{"formula": "3C-SiC", "sg": "F-43m", "case": "B on C's site next to a vacancy of C, 3C polytype, charge 0, spin 1/2, about Cs symmetry, nucleus: C with 4 Si at 1.87 to 1.88 Å, 1.87 Å from the atom with the most spin, mean of 2 alike", "xc": "DFT-HSE06", "¹³C isotropic hyperfine parameter a_iso [MHz]": 18.8, "anisotropic ¹³C HFC A_aniso (A∥ = A_iso + 2A_aniso) [MHz]": 3.46, "spin-up minus spin-down electron count in the atom's Voronoi cell [electrons]": 0.035, "PAW-sphere s spin population of the atom [electrons]": 0.003, "l = 1 component of the spin population in the atom's PAW sphere [electrons]": 0.017}
{"formula": "diamond (carbon)", "case": "substitutional beryllium dopant adjacent to a substitutional arsenic dopant (BeC–AsC), charge 0, spin 1/2, about C3v symmetry, nucleus: C with 3 C at 1.52 Å and 1 As at 1.80 Å, 1.8 Å from the atom with the most spin, mean of 3 alike", "xc": "PBEsol on HSE06 geometries", "¹³C isotropic hyperfine parameter a_iso [MHz]": 7.62, "anisotropic ¹³C HFC A_aniso (A∥ = A_iso + 2A_aniso) [MHz]": 2.84, "spin-up minus spin-down electron count in the atom's Voronoi cell [electrons]": 0.022}